[RPA@PBEsol] hexagonal GeNTi2 (space group P63/mmc) (remark: doubtful: it includes the strain energy of another functional's geometry): E_form = -1.20 eV atom⁻¹
[MS-B86bl] orthorhombic Al6IrNi3Pt2 (space group Amm2) (remark: doubtful: it includes the strain energy of another functional's geometry): E_form = -0.84 eV atom⁻¹
[DFT (PBEsol)] tetragonal AlInTi2 (space group P4/mmm): E_form = -0.32 eV atom⁻¹
[hybrid DFT (HSE06)] tetragonal LuOSn (space group P4/nmm): E_form = -2.21 eV atom⁻¹